* rhombohedral WMoF6 in R-3: r2SCAN+U field gradient Vzz (F) 11.7 ×10²¹ V/m², field gradient's asymmetry (F) 0.28
* rhombohedral Ag2CdGeCl6 in R3: r2SCAN+rVV10 energy above hull 64 meV/atom, cohesive energy 2.90 eV/atom, density 4.28 g/cm³
* cubic MnRuRhAl in F-43m: r2SCAN meta-GGA absorption of a small sphere in water (400 to 700 nm) 12 μm²/μm³, absorption of a small sphere in water (700 to 1350 nm) 4.0 μm²/μm³
* Ba2HTeO6 in P1: r2SCAN meta-GGA hole mass (at 5° from a) 1.8 m_e, hole mass (at 28° from c) 6.6 m_e, hole mass (at 8° from the normal to the ac plane) 34 m_e